Calculated properties

TmHg(110) surface (space group Pm3̄m), 5.2 Å film | PBEsol | magnetization M: 0.60 μB per atom
RuIr4Co3 (space group P4/mmm) | r2SCAN+SOC | magnetization M: 0.89 μB per atom
GdTiO₃(001) surface (space group Pnma), 8.0 Å film | r²SCAN (remark: doubtful: the cells may be in different spin or electronic states, so their differences needn't come from the stated change) | magnetization M: 1.48 μB per atom
FeIr₂Ni(100) surface (space group I4̄m2), 3.6 Å film | r²SCAN | magnetization M: 1.09 μB per atom
MnS₂ (space group P3̄m1) | SCAN+rVV10 | magnetization M: 1.00 μB per atom
WMoVSe₆ (space group Cm), two-dimensional (2D) nanosheet, 1 layer | r²SCAN | magnetization M: 0.11 μB per atom
AgCrP₂S₆ (space group P2/c), two-dimensional (2D) nanosheet, 2 layers | HSE03 (remark: not the ground state) | magnetization M: 0.30 μB per atom
ZrCo₂Ni₄ (space group I4/mmm) | BEEF-vdW | magnetization M: 0.54 μB per atom
SrCuNiF6 (space group C2), (100) surface, 8.1 Å film | PBEsol | magnetization M: 0.33 μB per atom
Ta₂WMn(110) surface (space group Fm3̄m), 8.8 Å film | HISS | magnetization M: 0.34 μB per atom
FeCu8 (space group I4/mmm), (100) surface, 7.6 Å film | EV93 (remark: not the ground state) | magnetization M: 0.33 μB per atom
TiCu₃Ag₅ (space group Imm2) | HSE06 | magnetization M: 0.20 μB per atom